{"compound": "Co3Pt", "space_group": "Pm-3m", "method": "SevenNet-l3i5 (machine-learned potential)", "cell volume per atom [Å3/atom]": 12.2}
{"compound": "TiTaMo2", "space_group": "Fm-3m", "method": "revPBE", "cell volume per atom [Å3/atom]": 16.6}